Calculated properties

Ba3As2P (space group P-62m), electrons; r²SCAN with spin–orbit coupling (remark: The undoped crystal's own electrons and holes change the coefficient by 10 μV/K or more up to 10¹⁸ per cm³ at 600 K and up to 10¹⁹ at 900 K, and the second set's often at heavier doping and lower temperature too. Those values hang on the gap, and on giving electrons and holes the same relaxation time. r2SCAN usually makes a gap too narrow. HSE06 gives these bands a gap of 0.91 eV); largest ratio of power factor to scattering time at room temperature: 4.7 ×10¹⁰ W/(m K² s); largest ratio of power factor to scattering time at 600 K: 16 ×10¹⁰ W/(m K² s); largest ratio of power factor to scattering time at 900 K: 29 ×10¹⁰ W/(m K² s)
Ag3 F1 S1 (space group R3); r2SCAN (remark: signs depend on the cell's orientation); ionic contribution to the Pockels coefficient r<sub>51</sub>: 1.95 pm/V; ionic contribution to the Pockels coefficient r<sub>13</sub>: 1.61 pm/V; ionic contribution to the Pockels coefficient r<sub>11</sub>: 0.09 pm/V; ionic contribution to the Pockels coefficient r<sub>22</sub>: -0.51 pm/V; ionic contribution to the Pockels coefficient r<sub>33</sub>: -0.92 pm/V; ionic contribution to the Pockels coefficient r<sub>41</sub>: -0.32 pm/V
Nd(HF)(BF4)2F (space group P21/m), F 1s core level, reference: LiF, in space group 225; r2SCAN; core-level binding energy shift: 1.16 eV; initial-state component of the XPS chemical shift: 1.01 eV; screening contribution to the core-level shift: 0.15 eV
Ca1 Cu1 F1 Se1 (space group P4/nmm); r2SCAN; maximum phonon wavenumber: 431 1/cm; frequency of the highest longitudinal optical (LO) mode at the Γ point: 431 1/cm; average phonon frequency ⟨ω⟩: 174 1/cm; Debye temperature Θ<sub>D</sub> based on the mean phonon frequency ⟨ω⟩: 334 K; maximum phonon gap: 0 1/cm; zero-point energy correction: 32.4 meV/atom
Cr1 O6 Se1 Y1 (space group P-31c); r²SCAN+U; average phonon frequency of the Y atoms: 168 1/cm; average phonon frequency of the Cr atoms: 339 1/cm; average phonon frequency of the Se atoms: 330 1/cm; average phonon frequency of the O atoms: 480 1/cm
Cr3 Mg2 S8 Sc1 (space group R-3m), temp. 300 K; r2SCAN; κ<sub>lat</sub> (a axis): 15 W m⁻¹ K⁻¹; κ<sub>ph</sub> ∥ b: 15 W m⁻¹ K⁻¹; LTC along the c-axis: 15 W m⁻¹ K⁻¹
kesterite-type copper zinc silicon selenide, conduction electrons; r²SCAN with spin–orbit coupling; thermoelectric power at 600 K and a carrier density of 1e+18 cm⁻³: -335 μV/K; thermoelectric power at 600 K and a carrier density of 1e+19 cm⁻³: -157 μV/K; thermoelectric power at 600 K and a carrier density of 1e+20 cm⁻³: -77 μV/K
dirhodium trisulfide (space group R-3c), temp. 600 K; r2SCAN; κ<sub>lat</sub> (a axis): 12 W m⁻¹ K⁻¹; κ<sub>ph</sub> ∥ b: 12 W m⁻¹ K⁻¹; LTC along the c-axis: 13 W m⁻¹ K⁻¹